First-principles data

crystal & symmetry & functional & result \\
\hline
SrSb6S8I4 & P-1, no. 2 & r²SCAN+rVV10 & nearest neighbours (Sb–S) 2.46 Å; nearest neighbours (Sb–I) 2.94 Å; nearest neighbours (Sr–S) 3.00 Å \\
La4As3O4 & Amm2, no. 38 & DFT-r2SCAN & unscreened plasma energy of free electrons 1.61 eV; least unscreened plasma energy over polarisations 0.22 eV; lowest plasmon 1.10 eV; interband onset 2.46 eV; width of clear window above plasmon 1.36 eV; sunlight absorbed by an opaque piece 72 % \\
CaFeRuP2 & I-4m2 & DFT-r2SCAN & nearest neighbours (Fe–P) 2.26 Å; nearest neighbours (Ru–P) 2.26 Å; nearest neighbours (Ca–P) 3.10 Å \\
Ta5Ge3C & P6_3/mcm, no. 193 & DFT-r2SCAN & bulk modulus 216 GPa \\
V5MnI12 & C2/m, no. 12 & r²SCAN+U+rVV10 & other spins edge below the valence band top 0.74 eV; other spins edge above the conduction band bottom 0.07 eV \\
ZnRhTi2 & P4/mmm, no. 123 & DFT-r2SCAN & interband ε2 (0.5 eV) 60; interband ε2 (0.75 eV) 40; interband ε2 (1 eV) 30; interband ε2 (1.25 eV) 27; interband ε2 (1.5 eV) 26; interband ε2 (2 eV) 19 \\
PdAsO4·H2O & C2/c, no. 15 & DFT-HSE06 & sizes of the largest moments within atomic spheres (Pd) 0.61 μB \\
ScSrAs & I4/mmm, no. 139 & r²SCAN+rVV10 & interband ε2 (0.5 eV) 13; interband ε2 (0.75 eV) 14; interband ε2 (1 eV) 9.6; interband ε2 (1.25 eV) 7.0; interband ε2 (1.5 eV) 6.5; interband ε2 (2 eV) 3.0 \\
ordered SrTe0.5S0.5 & P6_3/mmc, no. 194 & r²SCAN+rVV10 & distance to the next valence band 0.00 eV \\
Ir8Ca4P7 & P2_1/m, no. 11 & DFT-r2SCAN & interband ε2 (0.5 eV) 52; interband ε2 (0.75 eV) 28; interband ε2 (1 eV) 23; interband ε2 (1.25 eV) 18; interband ε2 (1.5 eV) 16; interband ε2 (2 eV) 15 \\
InAgLiF5 & C2/c, no. 15 & r²SCAN shifted to the HSE06 gap & refractive index at long wavelengths 1.49; electronic permittivity 2.23; refractive index at 589 nm 1.51; birefringence at long wavelengths 0.011; birefringence at 589 nm 0.012; Abbe number 65 \\
alpha-ZrNBr & - & r²SCAN+rVV10 & hole mass (along a) 0.41 m_e; hole mass (along b) 0.94 m_e; hole mass (along c) 11 m_e \\
Ba3Ge6O9N4 & P3 & DFT-r2SCAN & mean Bader charge (Ba) 1.66 e; mean Bader charge (Ge) 2.30 e; mean Bader charge (O) -1.34 e; mean Bader charge (N) -1.69 e \\
Y5Ru2Sb & I4/mcm & DFT-r2SCAN & calculated band gap 0.00 eV \\
AuPdRh2Mg4 & R-3m, no. 166 & DFT-r2SCAN & interband ε2 (0.5 eV) 62; interband ε2 (0.75 eV) 44; interband ε2 (1 eV) 33; interband ε2 (1.25 eV) 26; interband ε2 (1.5 eV) 21; interband ε2 (2 eV) 15 \\
ScMgCuGa & F-43m & DFT-r2SCAN & wavelength (dip in reflectance) 460 nm; reflectance (dip in reflectance) 39 % \\